Simulation summary

compound, space group, method, result
monoclinic Sc2Mn4Ga3C3, "C2/c, monoclinic", DFT-r2SCAN, number of 3d electrons per scandium atom in filled states 1.9; mean energy of the filled scandium 3d states measured from the Fermi level -2.79 eV; number of 3d electrons per manganese atom in filled states 5.7; mean energy of the filled manganese 3d states measured from the Fermi level -2.90 eV; number of 4s electrons per gallium atom in filled states 1.1; mean energy of the filled gallium 4s states measured from the Fermi level -7.32 eV
monoclinic SrAuSbSe3, "P21/m, monoclinic", r²SCAN+rVV10, number of 5d electrons per gold atom in filled states 9.6; mean energy of the filled gold 5d states measured from the Fermi level -4.49 eV; number of 5s electrons per antimony atom in filled states 1.9; mean energy of the filled antimony 5s states measured from the Fermi level -9.02 eV; number of 5p electrons per antimony atom in filled states 2.5; number of 4p electrons per selenium atom in filled states 4.8